According to DFT-PBEsol, hexagonal Zr3Cu2NiGa3 (P-62m) has a resistivity ρ at 300 K of 57 μΩ-cm.

At the DFT-r2SCAN level, tetragonal NbRhAl2 (P4/mmm) shows a resistivity ρ at 300 K of 12 μΩ-cm.

At the DFT-PBEsol level, hexagonal Mo2BGa (P6_3/mmc) shows a resistivity ρ at 300 K of 20 μΩ-cm.

At the DFT-PBEsol level, hexagonal Ag3Zn (P6_3/mmc) shows a resistivity ρ at 300 K of 5 μΩ-cm.

At the DFT-PBEsol level, VIr3 (Pm-3m) shows a resistivity ρ at 300 K of 11 μΩ-cm.

According to DFT-PBEsol, tetragonal Sr4IrAu (P4/mmm) (remark: doubtful) has a resistivity ρ at 300 K of 30 μΩ-cm.

At the DFT-PBEsol level, tetragonal Mo2PtRh (I4/mmm) shows a resistivity ρ at 300 K of 14 μΩ-cm.

At the DFT-r2SCAN level, cubic ScZrRu2 (Fm-3m) shows a resistivity ρ at 300 K of 4 μΩ-cm.